Computed values

hexagonal ReB2, cell and coordinates from the r²SCAN meta-GGA by r2SCAN + spin-orbit coupling → product ρλ of resistivity and mean free path (constant mean free path, along a) 17.8 ×10⁻¹⁶ Ω m², product ρλ of resistivity and mean free path (constant mean free path, along c) 6.33 ×10⁻¹⁶ Ω m², product ρλ of resistivity and mean free path (constant mean free path, from the conductivity's mean over directions) 11.1 ×10⁻¹⁶ Ω m²
MoSn2 in P6222, No. 180, cell and coordinates from the r²SCAN meta-GGA by r2SCAN + spin-orbit coupling → product ρλ of resistivity and mean free path (constant mean free path, along a) 24.1 ×10⁻¹⁶ Ω m², product ρλ of resistivity and mean free path (constant mean free path, along c) 62.3 ×10⁻¹⁶ Ω m², product ρλ of resistivity and mean free path (constant mean free path, from the conductivity's mean over directions) 30.3 ×10⁻¹⁶ Ω m²
Ca2Pt2Ge in C2/c, r2SCAN structure, axes b < c < a by r2SCAN + spin-orbit coupling → product ρλ of resistivity and mean free path (constant mean free path, from the conductivity's mean over directions) 21.9 ×10⁻¹⁶ Ω m²
B2 PdAl, cell and coordinates from the r²SCAN meta-GGA by PBEsol → product ρλ of resistivity and mean free path (constant mean free path) 8.07 ×10⁻¹⁶ Ω m²